Calculated properties

According to DFT-r2SCAN, the (10-10) face of Ti2Ni3Cu3 (space group R32) (slab thickness = 3.9 Å) has a specific surface energy of 2.1 J m⁻².

At the HISS level, hafnium at the lanthanum position in LaNi4Si (space group Cmmm) (on 1 of 6 sublattice sites) shows an electronic density of states near the Fermi level (within about 0.4 eV) of 0.383 states/eV per atom.

According to DFT-HSE06, SrZrSe3 (space group Pnma) has a mean atomic volume of 26 Å^3/atom.

According to DFT (LDA), the (110) face of TiNiAl2 (space group P4/mmm) (slab thickness = 6.0 Å) (remark: doubtful: it includes the strain energy of another functional's geometry) has a specific surface energy of 2.0 J m⁻².

According to DFT-PBEsol, the (11-20) face of RaCa2As2 (space group P-3m1) (slab thickness = 12.2 Å) has a specific surface energy of 0.7 J m⁻².

At the DFT-PBEsol level, selenium at the bromine position in CaHSBr (space group P63mc) (on 1 of 18 sublattice sites) shows a computed widest band gap in the vicinity of the Fermi level of 3.232 eV and a computed energy gap between occupied and unoccupied states of 0.455 eV.

According to DFT-HSE06, a neutral rhodium vacancy (4-fold site) in La2Rh3AuGa4 (space group P-4m2) (cell size N_atoms = 30) has an electronic density of states near the Fermi level (within about 0.4 eV) of 0.550 states/eV per atom.

According to DFT-HSE06, Mg3Pt2PdGa3 (space group P-62m) has a computed bandgap of 0.0 eV.

According to HISS, a (001)-oriented film of ThN (~13 Å thick, outermost Th replaced by Zr) has an electronic density of states near the Fermi level (within about 0.2 eV) of 0.324 states/eV per atom.

At the DFT-PBEsol level, the (110) face of TmNiSb (space group F-43m) (slab thickness = 4.4 Å) shows an average nearest-neighbor distance of 2.528 Å, a film thickness (nucleus to nucleus) of 2.611 Å and a shortest interatomic contact of 2.521 Å.

At the DFT-r2SCAN level, BaCu2Al (space group Pmmn) shows an a-axis lattice constant of 4.330 Å, a unit-cell parameter b of 7.040 Å, a c lattice constant of 6.063 Å, a theoretical density of 5.236 g/cm^3, an average nearest-neighbor distance of 2.652 Å and a shortest interatomic contact of 2.476 Å.

According to DFT-r2SCAN, the (110) surface of Zr5Zn (space group P4/mmm) (6.7 Å film) has an average nearest-neighbor distance of 2.937 Å, a film thickness (nucleus to nucleus) of 4.853 Å and a shortest interatomic contact of 2.788 Å.

According to DFT-HSE06, LiCu2TaSe4 (space group P-42m) has a computed bandgap of 2.4 eV.

At the HSE12s level, the (100) face of MgGaAs (space group C2) (slab thickness = 3.7 Å) (remark: doubtful: it includes the strain energy of another functional's geometry) shows a specific surface energy of 0.5 J m⁻².

At the WC level, Cr3B2 (space group P4/mbm) shows an electronic density of states near the Fermi level (within about 0.4 eV) of 0.797 states/eV per atom.

At the PBEsol+D3(BJ) level, Na substituting for K in Cs5KBi2 (space group P-6m2) (1 in 4) (remark: doubtful: it includes the strain energy of another functional's geometry) shows an energy of substitution of 0.2 eV.

At the AM05 level, a neutral zinc vacancy (12-fold site) in Mg7YZn5 (space group Cm) (cell size N_atoms = 26) shows an electronic density of states near the Fermi level (within about 0.4 eV) of 0.418 states/eV per atom.

At the r2SCAN+SOC level, the (101) face of PdZnIn4 (space group P4/mmm) (slab thickness = 7.4 Å) (remark: doubtful: it includes the strain energy of another functional's geometry) shows a specific surface energy of 0.7 J m⁻².

According to DFT-PBEsol, selenium at the iridium position in IrO2 (space group Pa-3) (on 1 of 16 sublattice sites) has an energy of substitution of 1.3 eV.

According to DFT-HSE06, Hf3VO8 (space group C2/m) (remark: doubtful) has a computed widest band gap in the vicinity of the Fermi level of 2.758 eV.

At the DFT-r2SCAN level, the (10-10) face of FrMnBr3 (space group P63/mmc) (slab thickness = 13.2 Å) (remark: not the ground state) shows a magnetic moment of 1.0 μB per atom.

At the DFT-r2SCAN level, Ti3PtO (space group I4/mcm) shows a formation energy from the elements of -1.6 eV/atom.

According to DFT-PBEsol, the (110) face of Bi2SeO6 (space group Ccce) (slab thickness = 5.3 Å) has an ionisation energy of 6.4 eV.

At the DFT-PBEsol level, neutral interstitial nitrogen in Pd15CuIn4 (space group P4/mmm) (40-atom supercell, elemental reference states) shows an E_form of 1.4 eV.